At the HSE06+D3 level, Rb5Li6B11O22 (space group C2) shows a calculated direct band gap of 6.38 eV.
According to TASK, antifluorite K₂Te (structure relaxed with r2SCAN+rVV10) has a calculated band-gap energy of 4.75 eV.
According to optB88-vdW, Reuss's bound, as under hydrostatic pressure, HT-LiCoO₂ has a bulk modulus K of 148 GPa. When it is measured, the bulk modulus is 149 GPa.
At the PBE0 level, α-Bi₂Te₃ shows an a-axis length of 4.385 Å and a cell length c of 32.779 Å. In the lab, it shows a = 4.38 Å (trigonal).